Calculated properties

| Compound | System | Functional | Result |
|---|---|---|---|
| gaseous Mo(NCMe)2⁻ | quartet, anion of: bis(acetonitrile)molybdenum | ωB97X-D3(BJ) | Hirshfeld charge on the Mo atom 0.30 e; Hirshfeld charge on each acetonitrile ligand -0.65 e; Hirshfeld spin population on the Mo atom 2.79; Hirshfeld spin population on each acetonitrile ligand 0.11 |
| gaseous Mo(C2Me2)(CO)5 | name: (2-butyne)pentacarbonylmolybdenum | ωB97X-D3(BJ) | Hirshfeld charge on the Mo atom 0.20 e; Hirshfeld charge on the 2-butyne ligand 0.10 e; least positive Hirshfeld charge on one carbonyl ligand -0.11 e; most positive Hirshfeld charge on one carbonyl ligand -0.05 e |